First-principles data

beta-SiC, Rh incorporated on the Si sublattice, charge state +1, free-carrier scattering neglected, defect concentration 1 × 10²⁰ cm⁻³
functional: r2SCAN + T-matrix and Boltzmann transport
remark: this method missed its lab check on dopants that give free carriers; the defect's scattering is probably a little low
mean phonon-defect scattering rate from the force-constant change alone (2 THz): 0.041 ns⁻¹
mean phonon-defect scattering rate from the force-constant change alone (3 THz): 0.23 ns⁻¹
mean phonon-defect scattering rate from the force-constant change alone (4 THz): 0.85 ns⁻¹
mean phonon-defect scattering rate from the force-constant change alone (6 THz): 8.6 ns⁻¹
mean phonon-defect scattering rate from the force-constant change alone (8 THz): 110 ns⁻¹
mean phonon-defect scattering rate from the force-constant change alone (12 THz): 50 ns⁻¹

wurtzite ZnO (P6<sub>3</sub>mc, No. 186), As incorporated on the O sublattice, neutral charge state, 1 unpaired electron, defect concentration 1 × 10²⁰ cm⁻³
functional: HSE06 (partly with r2SCAN force constants) + T-matrix and Boltzmann transport
remark: the same calculation in r2SCAN missed its lab check; leaves out scattering by the defect's spin or reorientation
mean phonon-defect scattering rate from the force-constant change alone (1.5 THz): 42 ns⁻¹
mean phonon-defect scattering rate from the force-constant change alone (2 THz): 130 ns⁻¹
mean phonon-defect scattering rate from the force-constant change alone (3 THz): 82 ns⁻¹
mean phonon-defect scattering rate from the force-constant change alone (4 THz): 73 ns⁻¹

diamond (C), H interstitial, neutral charge state, 1 unpaired electron, defect concentration 1 × 10²⁰ cm⁻³
functional: HSE06 (partly with r2SCAN force constants) + T-matrix and Boltzmann transport
remark: the same calculation in r2SCAN missed its lab check; leaves out scattering by the defect's spin or reorientation; from a small supercell, whose images affect the defect strongly
mean phonon-defect scattering rate from the force-constant change alone (4 THz): 0.061 ns⁻¹
mean phonon-defect scattering rate from the force-constant change alone (6 THz): 0.34 ns⁻¹
mean phonon-defect scattering rate from the force-constant change alone (8 THz): 1.2 ns⁻¹
mean phonon-defect scattering rate from the force-constant change alone (12 THz): 9.8 ns⁻¹
mean phonon-defect scattering rate from the force-constant change alone (16 THz): 73 ns⁻¹
mean phonon-defect scattering rate from the force-constant change alone (24 THz): 54 ns⁻¹

c-BAs, Sb incorporated on the B sublattice, neutral defects at 1e20 cm⁻³
functional: r2SCAN + T-matrix and Boltzmann transport
remark: this method missed its lab check; rough, as its electronic state depends on the k-points; rough, as an atom is too loosely held to be harmonic
mean phonon-defect scattering rate from the force-constant change alone (1.5 THz): 480 ns⁻¹
mean phonon-defect scattering rate from the force-constant change alone (2 THz): 21 ns⁻¹
mean phonon-defect scattering rate from the force-constant change alone (3 THz): 69 ns⁻¹
mean phonon-defect scattering rate from the force-constant change alone (4 THz): 69 ns⁻¹
mean phonon-defect scattering rate from the force-constant change alone (6 THz): 71 ns⁻¹
mean phonon-defect scattering rate from the force-constant change alone (8 THz): 67 ns⁻¹

cubic GaAs, Mo incorporated on the Ga sublattice, charge state -1, free-carrier scattering neglected, defect concentration 1 × 10²⁰ cm⁻³
functional: HSE06 (partly with r2SCAN force constants) + T-matrix and Boltzmann transport
remark: the same calculation in r2SCAN missed its lab check on dopants that give free carriers; the defect's scattering is probably a little low; the change in the bonds probably reaches beyond the atoms calculated; from a small supercell, whose images affect the defect strongly
mean phonon-defect scattering rate from the force-constant change alone (0.5 THz): 0.011 ns⁻¹
mean phonon-defect scattering rate from the force-constant change alone (1 THz): 0.17 ns⁻¹
mean phonon-defect scattering rate from the force-constant change alone (1.5 THz): 1.1 ns⁻¹
mean phonon-defect scattering rate from the force-constant change alone (2 THz): 11 ns⁻¹
mean phonon-defect scattering rate from the force-constant change alone (3 THz): 14 ns⁻¹
mean phonon-defect scattering rate from the force-constant change alone (4 THz): 3.3 ns⁻¹

zinc-blende InP, C incorporated on the In sublattice, charge state +1, free-carrier scattering neglected, defect concentration 1 × 10²⁰ cm⁻³
functional: PBEsol (partly with r2SCAN force constants) + T-matrix and Boltzmann transport
remark: the same calculation in r2SCAN missed its lab check on dopants that give free carriers; the defect's scattering is probably a little low
mean phonon-defect scattering rate from the force-constant change alone (0.5 THz): 0.027 ns⁻¹
mean phonon-defect scattering rate from the force-constant change alone (1 THz): 1.2 ns⁻¹
mean phonon-defect scattering rate from the force-constant change alone (1.5 THz): 22 ns⁻¹
mean phonon-defect scattering rate from the force-constant change alone (2 THz): 66 ns⁻¹
mean phonon-defect scattering rate from the force-constant change alone (3 THz): 81 ns⁻¹

wurtzite GaN (P63mc), S on N's site, charge +1, no free-carrier scattering, 1e20 defects/cm³
functional: HSE06 (partly with r2SCAN force constants) + T-matrix and Boltzmann transport
remark: the same calculation in r2SCAN missed its lab check on dopants that give free carriers; the defect's scattering is probably a little low
mean phonon-defect scattering rate from the force-constant change alone (1 THz): 0.016 ns⁻¹
mean phonon-defect scattering rate from the force-constant change alone (1.5 THz): 0.092 ns⁻¹
mean phonon-defect scattering rate from the force-constant change alone (2 THz): 0.37 ns⁻¹
mean phonon-defect scattering rate from the force-constant change alone (3 THz): 4.1 ns⁻¹
mean phonon-defect scattering rate from the force-constant change alone (4 THz): 58 ns⁻¹
mean phonon-defect scattering rate from the force-constant change alone (6 THz): 40 ns⁻¹

zinc-blende GaP, N incorporated on the P sublattice, neutral defects at 1e20 cm⁻³
functional: r2SCAN + T-matrix and Boltzmann transport
remark: this method missed its lab check
mean phonon-defect scattering rate from the force-constant change alone (0.5 THz): 0.00092 ns⁻¹
mean phonon-defect scattering rate from the force-constant change alone (1 THz): 0.022 ns⁻¹
mean phonon-defect scattering rate from the force-constant change alone (1.5 THz): 0.21 ns⁻¹
mean phonon-defect scattering rate from the force-constant change alone (2 THz): 1.3 ns⁻¹
mean phonon-defect scattering rate from the force-constant change alone (3 THz): 22 ns⁻¹